B1 HfN by r²SCAN+D3(BJ)-ATM -> density of states within about 0.2 eV of the Fermi energy 0.296 states/eV per atom, average Fermi velocity 11.18 10⁵ m/s
Ga4TeSeS2 (No. 156), neutral Te antisite on the S site (site 1 of 2), 32-atom cell, μ_i = μ_i(pure element) by PBE+D3(BJ) -> defect formation energy 0.85 eV
xenotime YPO<sub>4</sub>, Ge on the P site (Ge<sub>P</sub>), on 1 of 6 sublattice sites by DFT (r2SCAN) -> cell spin magnetic moment 0.996 Bohr magnetons, largest local spin magnetic moment μ<sub>spin</sub> 0.101 Bohr magnetons
Pt<sub>2</sub>Bi<sub>3</sub>Sb (#148), (0001) slab, film 11.9 angstroms in thickness by DFT (PBEsol) -> density of states within about 0.2 eV of the Fermi energy 0.613 states/eV per atom
FeAl, (110) film, about 8 Å thick, with Rh for the outermost Al by RPBE -> magnetic moment per atom 1.47 μB per atom
Al<sub>2</sub>CTe (#160), (11-20) slab, film 7.2 angstroms in thickness by DFT (PBEsol) -> EA 3.94 eV
dhcp Co by DFT (r2SCAN) -> magnetic moment per atom 1.79 μB per atom [expt.: Co (close-packed): saturation moment per atom = 1.7 μB]
(010)-oriented Ge4SSeTe2 surface (Cm, monoclinic), 10.0 Å thick layer by DFT (PBE) (remark: doubtful: it includes the strain energy of another functional's geometry) -> specific surface energy 0.23 J/m^2
GaN, (10-10) slab, film 11.0 angstroms in thickness by DFT (PBEsol) -> IP 5.75 eV [expt.: GaN (P63mc): ionisation energy = 7.5 eV (p-type; sum of electron affinity and band gap)]
LaYBi<sub>2</sub>Se<sub>4</sub> (#123) by DFT (PBE) -> ΔH<sub>f</sub> -0.94 eV atom⁻¹
ZrSnS<sub>4</sub> (#10) by hybrid DFT (HSE06) -> calculated E<sub>gap</sub> 0.49 eV
B1 NaBr, (110) slab, film 4.2 angstroms in thickness by AM05 -> IP 6.01 eV
ordered Hf<sub>0.75</sub>Ti<sub>0.25</sub>Se<sub>2</sub> (#12), two-dimensional (2D) nanosheet, 1 ML by PBE+D3(BJ) -> ΔH<sub>f</sub> -1.15 eV atom⁻¹
Ga<sub>3</sub>P<sub>2</sub>As (#44), (010) slab, film 17.5 angstroms in thickness by DFT (PBEsol) -> EA 4.30 eV
wurtzite InAs, (11-20) slab, film 6.4 angstroms in thickness by DFT (r2SCAN) -> EA 4.11 eV [expt.: InAs (zincblende, F-43m): electron affinity = 4.9 eV (298 K)]
2H-PbI<sub>2</sub>, two-dimensional (2D) nanosheet, 4L by RPBE -> IP 6.10 eV
CoFe (Pm-3m), (110) surface, 11.9 Å film by DFT (PBE) -> density of states within about 0.2 eV of the Fermi energy 0.640 states/eV per atom, spin polarisation in the vicinity of the Fermi level -49.99 %, largest local spin magnetic moment μ<sub>spin</sub> 2.853 Bohr magnetons
ordered MgS<sub>0.5</sub>Se<sub>0.5</sub> (#123) by SevenNet-l3i5 (machine-learned potential) -> ΔH<sub>f</sub> -1.29 eV atom⁻¹
B2 NiGa (#221), In on the Ga site (In<sub>Ga</sub>), on 1 of 16 sublattice sites by DFT (PBE) -> lattice parameter along the a axis 2.937 angstrom, average distance from the impurity site to the 8 nearest atoms 2.636 angstrom, relative variation of the volume per atom 1.672 %
rhombohedral Ca<sub>3</sub>SiO<sub>5</sub> (#160), N on the O site (N<sub>O</sub>) (site 1 of 9), on 1 of 15 sublattice sites by DFT (PBEsol) -> substitution energy 5.56 eV
HfTiZr3N5 (Imm2) by DFT (PBEsol) -> ΔH<sub>f</sub> -1.94 eV atom⁻¹
WC-type NbN, (11-20) slab, film 10.3 angstroms in thickness by DFT (PBEsol) -> work function 4.12 eV [expt.: NbN (phase not stated): work function = 3.92 eV]
PbF<sub>2</sub> (#225), (111) slab, film 10.4 angstroms in thickness by PET-MAD-S 1.6 (machine-learned potential) -> specific surface energy 0.30 J/m^2
ordered Ta<sub>0.5</sub>Nb<sub>0.5</sub>C (#187), (11-20) slab, film 4.5 angstroms in thickness by PW91 -> work function 3.94 eV
ordered NiAs<sub>0.75</sub>Sb<sub>0.25</sub> (#25) by DFT (PBE) -> density of states within about 0.4 eV of the Fermi energy 0.605 states/eV per atom
BaAg<sub>2</sub>SnS<sub>4</sub> (#23) by GLLB-SC -> calculated minimum vertical band gap 2.015 eV
PbVO<sub>3</sub> (#99), H on the O site (H<sub>O</sub>) (1-fold site), on 1 of 18 sublattice sites by DFT (PBEsol) -> cell spin magnetic moment 1.011 Bohr magnetons, largest local spin magnetic moment μ<sub>spin</sub> 1.623 Bohr magnetons
Sn<sub>3</sub>SiGe<sub>2</sub>C<sub>6</sub> (#8), (010) slab, film 15.3 angstroms in thickness by DFT (PBE) -> IP 4.98 eV
MgSiO3 (C2/m), (100) surface, 20.8 Å film by MACE-MPA-0+D3(BJ) (machine-learned potential) -> specific surface energy 1.24 J/m^2
ordered Ga<sub>0.5</sub>Al<sub>0.5</sub>As (#1), neutral Al vacancy (V<sub>Al</sub>) (site 2 of 3), 24 atoms per supercell by revPBE+D3(BJ) (remark: doubtful) -> cell spin magnetic moment 0.140 Bohr magnetons, largest local spin magnetic moment μ<sub>spin</sub> 0.076 Bohr magnetons
L12 NbCo<sub>3</sub>, (111) slab, film 12.4 angstroms in thickness by DFT (PBEsol) -> density of states within about 0.2 eV of the Fermi energy 1.376 states/eV per atom
H<sub>2</sub>CoO<sub>2</sub> (#12) by DFT (r2SCAN) -> calculated largest eigenvalue gap in the neighborhood of the Fermi level 1.396 eV, calculated energy gap between occupied and unoccupied states 1.396 eV